{"compound": "ZrNiB₄", "space_group": "Cmmm", "method": "r²SCAN", "lattice constant a [Å]": 7.129, "lattice constant b [Å]": 9.118, "lattice constant c [Å]": 3.272, "density [g/cm³]": 6.032, "mean distance to the nearest neighbour [Å]": 1.921, "shortest distance between two atoms [Å]": 1.702}
{"compound": "half-Heusler VRuSb", "space_group": "F-43m", "system": "Mn substituting for Ru, 1 in 8", "method": "SCAN+rVV10", "remark": "doubtful", "net spin moment of the cell [μB]": 1, "largest spin moment on one atom [μB]": 2.115}
{"compound": "MgZr₃Ti₂", "space_group": "P4/mmm", "system": "(110) facet, film thickness 4.3 Å", "method": "GGA-PBEsol", "surface energy [J/m2]": 1.49}
{"compound": "MgHfSb", "space_group": "P4/nmm", "method": "HSE", "remark": "doubtful: it includes the strain energy of another functional's geometry", "formation energy [eV/atom]": -0.52}